Simulation summary

At the GGA-PBEsol level, a sheet of MoSSe shows a softest optical mode frequency at q = 0 (negative if unstable) of 206.7 cm^-1.
At the MACE-MPA-0 (machine-learned potential) level, CaEuTi2O6 (I-42m) shows a softest optical mode frequency at q = 0 (negative if unstable) of -96.93 cm^-1.
According to GGA-PBEsol, InAgAsCl (P3m1) (-1% equibiaxial strain in (0001)) has a softest optical mode frequency at q = 0 (negative if unstable) of 23.82 cm^-1.
According to MEAM (force field), hcp Y (uniaxial strain ε = +0.75% along [11-20]) has a softest optical mode frequency at q = 0 (negative if unstable) of 97.60 cm^-1.
According to WC, macedonite (TiPbO<sub>3</sub>) has a softest optical mode frequency at q = 0 (negative if unstable) of 78.17 cm^-1.
At the GGA-PBE level, the indium yttrium aluminum nitride InYAl<sub>2</sub>N<sub>4</sub> (Pmm2) shows a softest optical mode frequency at q = 0 (negative if unstable) of -332.9 cm^-1.
According to GGA-PBE, cubic perovskite MoPbO<sub>3</sub> (at a pressure of 2 GPa) has a softest optical mode frequency at q = 0 (negative if unstable) of 73.05 cm^-1.
According to PET-OMAD-S (machine-learned potential), the indium scandium aluminum nitride InSc<sub>2</sub>AlN<sub>4</sub> (P3m1) has a softest optical mode frequency at q = 0 (negative if unstable) of 47.24 cm^-1.
At the PET-OMat-S (machine-learned potential) level, MnP-type PdGe shows a softest optical mode frequency at q = 0 (negative if unstable) of 83.53 cm^-1.
At the PET-OMat-S (machine-learned potential) level, a two-dimensional structure of PbSrPBr (in the SrPbPI lattice) shows a softest optical mode frequency at q = 0 (negative if unstable) of 54.65 cm^-1.
According to CHGNet 0.3.0 (machine-learned potential), Ti<sub>3</sub>GeS<sub>4</sub>O (P-6m2) has a softest optical mode frequency at q = 0 (negative if unstable) of -37.92 cm^-1.
At the GGA-PBE level, a sheet of NbS2 shows a softest optical mode frequency at q = 0 (negative if unstable) of 203.9 cm^-1.
At the MACE-MPA-0 (machine-learned potential) level, a two-dimensional structure of WPI shows a softest optical mode frequency at q = 0 (negative if unstable) of 100.9 cm^-1.
At the GGA-PBE level, Ga<sub>2</sub>In<sub>2</sub>SeTe<sub>3</sub> (Fmm2) (+1.2% equibiaxial strain in (001)) shows a softest optical mode frequency at q = 0 (negative if unstable) of -51.89 cm^-1.
At the GFN1-xTB (tight binding) level, zinc-blende AlP (F-43m) (-3% (110) biaxial strain, out-of-plane dimension fixed) shows a softest optical mode frequency at q = 0 (negative if unstable) of 404.9 cm^-1.
At the SevenNet-l3i5 (machine-learned potential) level, ordered NiGe<sub>0.5</sub>Si<sub>0.5</sub> (Pmn2<sub>1</sub>) shows a softest optical mode frequency at q = 0 (negative if unstable) of 116.5 cm^-1.
At the MACE-MPA-0 (machine-learned potential) level, Zr<sub>2</sub>NiCo<sub>3</sub> intermetallic (R-3m) shows a softest optical mode frequency at q = 0 (negative if unstable) of 97.04 cm^-1.
According to PBE+D3(BJ), ordered In<sub>0.5</sub>Ga<sub>0.5</sub>S (R3m) (in the InGaSe<sub>2</sub> lattice) has a softest optical mode frequency at q = 0 (negative if unstable) of 54.55 cm^-1.
According to PET-OMat-S (machine-learned potential), the indium gallium aluminum phosphide In<sub>2</sub>GaAl<sub>3</sub>P<sub>6</sub> (Cm) has a softest optical mode frequency at q = 0 (negative if unstable) of 52.97 cm^-1.
At the PET-MAD-S 1.6 (machine-learned potential) level, HfSiGe<sub>2</sub> (R3m) shows a softest optical mode frequency at q = 0 (negative if unstable) of 32.71 cm^-1.
According to GGA-PBE, the calcium strontium titanium oxide CaSrTi<sub>2</sub>O<sub>6</sub> (Amm2) has a softest optical mode frequency at q = 0 (negative if unstable) of 77.03 cm^-1, a relative permittivity ε<sub>r</sub> (electronic contribution, averaged over directions) of 5.443 and an isotropically averaged refractive index n(λ → ∞) of 2.333.
According to MACE-MPA-0 (machine-learned potential), a two-dimensional structure of WSSe has a softest optical mode frequency at q = 0 (negative if unstable) of 94.14 cm^-1.
At the GGA-PBE level, the rubidium cadmium scandium nitride RbCdScN<sub>2</sub> (P-4m2) (in the RbMgScN<sub>2</sub> lattice) shows a softest optical mode frequency at q = 0 (negative if unstable) of 50.68 cm^-1, a relative permittivity ε<sub>r</sub> (electronic contribution, averaged over directions) of 5.574 and an isotropically averaged refractive index n(λ → ∞) of 2.361.
At the MEAM (force field) level, L10 FePt (P4/mmm) (+1.6% biaxial strain in the (001) plane, other dimensions held) shows a softest optical mode frequency at q = 0 (negative if unstable) of 164.3 cm^-1.
According to SevenNet-l3i5 (machine-learned potential), the manganese gold phosphide MnAuP (P-62m) (remark: doubtful: it relaxed to a cell whose proportions differ from the given one's by over 8%) has a softest optical mode frequency at q = 0 (negative if unstable) of -166.5 cm^-1.
At the PET-OMAD-S (machine-learned potential) level, Cs2Ba2Cl5Br (Cmmm) shows a softest optical mode frequency at q = 0 (negative if unstable) of -45.34 cm^-1.
At the GGA-PBE level, Y3AlN4 (R-3m) (on the lattice of Y3ScN4) shows a softest optical mode frequency at q = 0 (negative if unstable) of 38.71 cm^-1.
According to GGA-PBE, ordered Al<sub>0.5</sub>Ga<sub>1.5</sub>O<sub>3</sub> (R3) has a softest optical mode frequency at q = 0 (negative if unstable) of 156.3 cm^-1, a relative permittivity ε<sub>r</sub> (electronic contribution, averaged over directions) of 4.127, an isotropically averaged refractive index n(λ → ∞) of 2.031 and a linear birefringence (e-ray index minus o-ray index) of -0.026.
At the GGA-PBE level, the lithium niobium sulfide Li<sub>3</sub>NbS<sub>4</sub> (P-43m) shows a softest optical mode frequency at q = 0 (negative if unstable) of 104.2 cm^-1.
At the PET-OMat-S (machine-learned potential) level, Y2AgGa (P4/mmm) shows a softest optical mode frequency at q = 0 (negative if unstable) of 89.85 cm^-1.
At the DFT-LDA level, O1-NiO<sub>2</sub> (P-3m1) (-0.75% equibiaxial strain in (0001)) shows a softest optical mode frequency at q = 0 (negative if unstable) of 513.4 cm^-1.
At the GGA-PBE level, NiTiF6 (Fm-3m) shows a softest optical mode frequency at q = 0 (negative if unstable) of -43.20 cm^-1.